Simulation summary

transition-state theory on HSE06-D3(BJ)//r²SCAN+rVV10 with a ωB97M-V cluster correction predicts that the etch step (*O)SiF3 + HF(g) + MeOH(g) → *OH + CH3OH(g) + SiF4(g) (HF breaking the last Si-O back bond, with MeOH as the proton's relay; once the site has reacted with 1 HF) on SiO2(0001) (α-quartz, 9.7 geminal SiOH/nm²) (1.44 nm² cell) (remark: r2SCAN+rVV10 missed its lab check on barriers) has a log10 of the rate constant of crossing the barrier in s⁻¹ (from the adsorbed state, 25 °C) of -10.4, a log10 of the rate constant of crossing the barrier in s⁻¹ (from the adsorbed state, 250 °C) of -1.8 and a log10 of the rate constant of crossing the barrier in s⁻¹ (from the adsorbed state, 600 °C) of 2.8.